Calculated properties

We ran r2SCAN+rVV10 on one Ar atom in silicon-rich hydrogenated amorphous silicon nitride (SiN:H) with 13% H (modelled as Si52N56H16) (at one cell's lowest site, centred 2.39 Å from the nearest atom of the undisturbed glass, closest contact Ar to H 2.58 Å, at rest) (remark: the glass is a bond-switching model) and found that its guest harm. vib. freq. (highest, glass fixed) is 140 cm^-1, its rigid-host harmonic frequency ω of guest mode 2 (in descending order of frequency) is 50 cm^-1 and its 3rd highest guest harmonic frequency in the frozen-host approximation is 40 cm^-1.
We ran RPBE on rescaled r2SCAN geometries on an unsupported (110) film with a thickness of 0.29 nm, made of SiTa2 in I4/mcm (3-atomic-layer slab, both surfaces Ta-terminated, unrelaxed spacing of 0.75 Å to the subsurface Si layer, T = 300 K, transport along [001]) (remark: not checked against measurements; the relaxation wasn't fully converged; functionals differ widely on its moments; another spin state competes) and found that its ballistic conductance normalised to width is 3.97 G₀/nm, its ballistic conductance per unit cross-sectional area is 1.05 ×10¹⁵ S/m², its (G_bal/A)/(G_bal/A)_bulk is 2.11, its bulk-normalized conductivity (CRTA, same τ as bulk) is 1.94 and its majority-spin fraction of the ballistic conductance is 49 %.
We ran r2SCAN on HSE06 geometries on a H–vacancy defect pair (H_{i}–V_{Al}) in theta-Al2O3 (charge +1, spin 3/2, on the Al site with 4 O at a mean 1.77 Å, about Cs symmetry, nucleus: Al with 6 O at 1.84 to 1.96 Å, part of the defect, 3.49 Å from the atom with the most spin) (remark: the isotropic part lacks core polarization) and found that its ²⁷Al Fermi contact coupling A_iso is -16.7 MHz and its ²⁷Al anisotropic hyperfine constant b (A∥ = a + 2b) is 0.28 MHz.
We ran transition-state theory on r2SCAN+rVV10 on the reaction NH3(g) → NH2* + H* (dissociative adsorption; NH2 goes to the Ga atom and H to the As atom) at two bonded surface atoms (bare Ga and bare As) on clean GaAs(110) (1.35 nm² cell) (remark: this method missed its lab check on barriers) and found that its log10 of the gas-surface reaction rate in s⁻¹ per free site at a reactant gas pressure of 1 Torr and 400 °C is -3.1, its log10 of the gas-surface reaction rate in s⁻¹ per free site at a reactant gas pressure of 1 Torr and 550 °C is -2.0, its log10 of the gas-surface reaction rate in s⁻¹ per free site at a reactant gas pressure of 1 Torr and 700 °C is -1.2, its log10 k_ads→TS (k in s⁻¹) at 400 °C is -1.7, its log10 k_ads→TS (k in s⁻¹) at 550 °C is 1.0 and its log10 k_ads→TS (k in s⁻¹) at 700 °C is 2.9.
We ran ωB97M-V//r2SCAN+rVV10 on the ligand transfer F* + AlCl2(CH3) → Cl* + AlFCl(CH3), which hands Cl to a top Al atom (originally bonded to 4 F and 2 O) on amorphous AlOF (1.39 nm² cell) (remark: not checked against measurements; one site of one small amorphous model; the starting site has a lower form) and found that its ΔE of the deepest bound state found vs. the separated reactants is -2.08 eV and its E(separated products) − E(most strongly bound state found) is 2.12 eV.
We ran optB88-vdW on rev-vdW-DF2 geometries on an ordered monolayer of the alcohol C10H5F17O (R-OH → RO* + H*, R = 1H,1H,2H,2H-perfluorodecyl, H* on a surface anion) on uncovered (10-10) surface of hexagonal wurtzite-type ZnO (2.39 molecules per square nanometre, with 2 in the computational cell) (remark: not checked against measurements; protons moved, so the layer isn't quite the equation's product) and found that its energy change per molecule on reaction of the gas with the uncoated surface (negative if energy is released) is -2.49 eV.
We ran r2SCAN on HSE06 geometries on a Zn–Si defect pair (Zn_{Ga}–Si_{Ga}) in beta-Ga2O3 (charge +1, spin 1/2, on the Ga site with 4 O at a mean 1.84 Å and the Ga site with 4 O at a mean 1.84 Å, about C1 symmetry, nucleus: Ga with 4 O at 1.81 to 1.91 Å, 1.91 Å from the atom with the most spin) and found that its C_Q(⁶⁹Ga) is 26.1 MHz and its atomic spin population (Voronoi partitioning) is -0.006 electrons.
When CZr in Fm-3m (tensile loading in the [111] direction, uniaxial stress state) is calculated with r2SCAN (remark: not checked against measurements; approximate; only a few wavevectors were tested), the σ_true at first loss of stability (by phonon softening) is 56.3 GPa and the critical engineering tensile strain ε_c for the first lattice instability is 16.1 %.
We ran rev-vdW-DF2 on the band of the symmetric C-H stretch of CH3 bonded to N (5 modes per cell) at the reacting site after the step La-O-H* + Hf(NMe2)4 → La-O-Hf(NMe2)3* + HNMe2 (earlier: LaCp3 binds at O-H and loses Cp as CpH, then H2O replaces the grafted group's Cp with OH, releasing CpH (twice)) on OH-terminated α-cristobalite SiO2(101) with 4.9 single Si-OH groups per nm² (simulation cell of 1.6 nm²) (remark: not checked against measurements; other bonds also changed, which the equation doesn't show; the product may have lower forms) and found that its surface-normal component of the infrared intensity per cell is 97 km/mol.
When Ca in solid solution in HfN in Fm-3m (chemical potentials bounded by the elemental phases or spontaneous vacancy formation, competing compounds not considered) is calculated with r2SCAN (remark: this method missed its lab check), the activation energy for Hf-vacancy-mediated diffusion at equilibrium under Hf-rich conditions, referenced to the most stable site is 5.62 eV and the activation energy for Hf-vacancy-mediated diffusion at equilibrium under N-rich conditions, referenced to the most stable site is 4.73 eV.
We ran r2SCAN-D4//ωB97X-D3(BJ) on the gas-phase dissociative ionization e⁻ + Nb(O)H(OiPr)2 → NbH(OiPr)2 + O⁺ + 2 e⁻ (remark: not checked against measurements) and found that its minimum energy thermochemically required for the reaction at 0 K is 21.45 eV.
When a Si–Be defect pair (Si_{Ga}–Be_{Ga}) in α-GaN (charge 0, Cs symmetry, local vibrational mode: the 2nd highest of 9, mainly a stretch of N-Si) is calculated with r2SCAN (remark: may lie within the host's longitudinal optical band), the harmonic vibrational frequency shift on substituting ³⁰Si for the defect's ²⁸Si is -2.1 cm^-1 and the Δω_harm (¹⁴N → ¹⁵N at an N site 1.78 Å from the defect Si) is -13.0 cm^-1.